First-principles data

When an In atom (bonded to 5 O; 3.65 Å from the defect) at interstitial H (charge -1; as H on metal; nearest metals Zn at 1.7 Å, Zn at 1.9 Å, Zn at 2.1 Å, Ga at 2.7 Å and Zn at 2.7 Å) in low-density amorphous InGaZnO₄ (5.53 g/cm³) is calculated with HSE06 on r²SCAN geometries (remark: such values missed their lab check, which had only other elements; a learned potential made the glass; usually not the lowest form at this charge; the sign means little, as η is near 1), the quadrupole coupling constant C_Q of ¹¹⁵In is 238 MHz.